r2SCAN+rVV10//rev-vdW-DF2 predicts that the reaction Mo(acac)* → Mo(CH3C(O)CHC(CH2)O)* + H* on Mo(321) (acac: acetylacetonate) (remark: the same calculation in rev-vdW-DF2 missed its lab check) has an activation barrier from the adsorbed reactant of 0.47 eV.
PBEsol gives an oxygen-site vacancy complexed with chlorine at the oxygen position (V_O–Cl_O) in baddeleyite (zirconium dioxide) (in the lowest form on its migration path) (remark: a rival form or path lies close; not checked against measurements) a relaxation volume (charge +1, Fermi level at the valence band top) of 0.3 Å³ and a relaxation volume (charge +1, Fermi level at the conduction band bottom) of 1.3 Å³.
scalar-relativistic ωB97M-V gives a neutral I atom interacting with a neutral Tl atom in vacuum (lowest electronic state found, relative to the separate atoms) (remark: not checked against measurements) an interaction energy (0.9 Å apart) of 588.6 eV, an interaction energy (1 Å apart) of 373.4 eV and an interaction energy (1.1 Å apart) of 239.0 eV.
r2SCAN-D4//ωB97X-D3(BJ) gives the pre-reactive complex for the protonolysis reaction MoF6 + N2H4 → Mo(NH2NH)F5 + HF in the gas phase (singlet) (remark: not checked against measurements) an enthalpy at 298 K relative to the separated reactants of -87.9 kJ/mol.
r2SCAN+rVV10 gives the reaction O-H* + HfCl4 → O-HfCl3* + HCl at a full inhibitor layer of ethanol (bound by EtOH + OH* → C2H5O* + H2O; 5.9 per nm²), less one molecule per cell, on OH-terminated amorphous HfO2 (6.7 OH nm⁻²) (1.19 nm² cell) (remark: one patch of a glass that a learned potential made) a reacting H-Cl distance at the transition state of 1.31 Å, a reacting Hf-O distance at the transition state of 1.93 Å, a reacting O-H distance at the transition state of 1.88 Å and a reacting Hf-Cl distance at the transition state of 2.97 Å.
HSE06//r2SCAN+rVV10 gives the reaction OH(surface) + 1/2 F2(g) → F(surface) + 1/2 O2(g) + 1/2 H2(g) on rearranged form of hydroxylated hexagonal La2O3(0001), with OH, after replacing 0.8 OH per nm² by F (1.20 nm² cell) (remark: not checked against measurements) a mean reaction energy (from zero up to this coverage) of -1.25 eV.
r2SCAN predicts that an O atom (neighbours Zn at 1.84 Å (which has 3 O), Zn at 1.97 Å (5 O), In at 2.08 Å (5 O); 2.98 Å from the defect) at an O vacancy holding one H (charge +1; as H on metal; the missing O was bonded to 2 In, 1 Ga and 1 Zn; nearest metals Ga at 1.7 Å, In at 2.4 Å, Zn at 2.6 Å, In at 2.8 Å and Zn at 3.2 Å) in am-InGaZnO4 (remark: not checked against measurements; a learned potential made the glass; without the cell's charged background, about 0.2 eV higher per unit of positive charge; with the core hole its sign may differ) has an initial-state O 1s binding-energy shift (relative to its element's mean in the defect-free film) of -0.25 eV and an initial-state O 1s binding-energy shift (relative to the same atom without the defect) of 0.43 eV.
PBEsol gives Mn on Ta's site in rock-salt TaC (space group Fm-3m) (remark: not checked against measurements) a change in formation energy at a hydrostatic volume change of -1.5% of -118 meV, a change in formation energy at a hydrostatic volume change of +1.5% of 101 meV, a change in formation energy at -1% strain under uniaxial stress along [100] of -64 meV and a change in formation energy at +1% strain under uniaxial stress along [100] of 40 meV.